compound, case, method, remark, result
amorphous SiO2 with 4.1 OH per nm², "reaction O-H* + HfCl4 → O-HfCl3* + HCl at a full inhibitor layer of (dimethylamino)dimethyl(3,3,3-trifluoropropyl)silane (bound by SiMe2(C2H4CF3)(NMe2) + H* → SiC5H10F3* + C2H7N; 2.1 per nm²), 1.45 nm² cell", optB88-vdW//r2SCAN+rVV10, not checked against measurements; one patch of a glass that a learned potential made; the slab has a lower form, "ETS relative to the separated reactants 0.09 eV; activation energy Ea referenced to the adsorbed state 0.83 eV; ΔETS = ETS(with inhibitor) − ETS(without inhibitor), best site on each surface 0.78 eV; reaction energy with the products still adsorbed, referenced to the separated reactants -0.18 eV; net reaction energy with reactants and products at infinite separation 0.02 eV"
bare tungsten(110), "reaction [C3H4F3S]* + HfCl4 → Cl* + [C3H4F3S]HfCl3 at a full inhibitor layer of CF3C2H4SH (bound by CF3C2H4SH → C3H4SF3* + ½ H2; 6.1 per nm²), 1.48 nm² periodic slab model", optB88-vdW//r2SCAN+rVV10, "not checked against measurements; a structure isn't fully relaxed; from a constrained structure, not a true saddle", ETS relative to the separated reactants 4.82 eV; activation energy Ea referenced to the adsorbed state 5.26 eV
clean TiN(100), "reaction [C4H6O2]H* + RuO4 → [C4H6O2]ORuO2(OH)* at a full inhibitor layer of butanoic acid (bound by nPrCOOH → C4H7O2* + ½ H2; 5.6 per nm²), 1.78 nm² surface unit cell, gas-phase pressure of 10 Pa", transition-state theory on r2SCAN+rVV10, not checked against measurements; an unconfirmed saddle; each molecule is taken to wait as the bound ion; with estimated vibrations, log10(k_−1/s⁻¹) for the reverse step at 250 °C -1.2
bare copper(100), "MoCl5 adsorbed on a full inhibitor layer of aniline (bound by aniline → C6H6N* + ½ H2; 3.9 per nm²), 1.01 nm² surface unit cell, gas-phase pressure of 10 Pa", transition-state theory on optB88-vdW//r2SCAN+rVV10, "not checked against measurements; it binds more strongly between the inhibitors; rates may be too high at low temperature; the adsorbed precursor is ionized, so this holds only at about one per cell; with estimated vibrations", "log10(equilibrium coverage) of the molecularly adsorbed species at 400 °C, as a fraction of sites and with reactions neglected -4.5"
unpassivated a-HfO2 slab without adsorbates, "reaction Ru(dmbd)(CO)3 → RuC9H10O3* (in which its C bonds to the surface's O; Ru(dmbd)(CO)3 = tricarbonyl(2,3-dimethylbutadiene)ruthenium), 1.19 nm² surface unit cell, gas-phase pressure of 10 Pa", transition-state theory on ωB97M-V//r2SCAN+rVV10, r2SCAN+rVV10 missed its lab check on sticking probabilities; one patch of a glass that a learned potential made, "Arrhenius activation energy of the reaction from the adsorbed state at 250 °C 0.70 eV; log10 of the surface reaction rate constant relative to the adsorbed state, k in s⁻¹, T = 250 °C 5.0; log10(k_−1/s⁻¹) for the reverse step at 250 °C 6.0; log10(forward TOF / s⁻¹) at 250 °C, without the back reaction 2.4"
bare Ru(0001), "full inhibitor layer of (dimethylamino)dimethyl(octyl)silane (bound by SiMe2(nOct)(NMe2) → SiC12H28N* + ½ H2), 1.57 nm² cell, 1.9 molecules per nm²", r2SCAN+rVV10, a molecule has in effect broken, fractional surface coverage by the molecules' van der Waals spheres 0.95; maximum pinhole diameter 1.7 angstrom; mean z_top of the molecules above the surface 9.3 angstrom